Calculated properties

Q: What does strained cells' stresses (r2SCAN) give for Y3AgCuAuTe6 (P1)?
A: The longitudinal modulus M passed to AMSET is 74 GPa.

Q: What does GGA-PBEsol give for ScNb3O (P4/mmm)?
A: The density is 7.28 g/cm^3, the energy relative to the most stable decomposition products is 168 meV/atom and the density of states at the Fermi level is 0.68 per eV per atom.